DFT results

Ca substituting for Sr (12-fold site) in Ba11Sr3 in C2/m (1 in 6) was studied in LDA (remark: doubtful: it includes the strain energy of another functional's geometry), where its substitution energy equals 0.01 eV.
The (001) face of MnP-type rhodium germanide (6.5 Å thin film) was studied in PBEsol, where its work function equals 4.67 eV.
A neutral Ti-on-Au antisite (next to 2 Au, 2 Ti and 8 Zn) in TiAu2Zn2 in Cmcm (30-atom cell) was studied in r²SCAN, where its density of states within about 0.4 eV of the Fermi level equals 0.551 states/eV per atom.
Within HSE06, the (010) surface of Cs2AgNbS4 in Fddd (17.6 Å film) is found to have a surface energy of 0.19 J/m².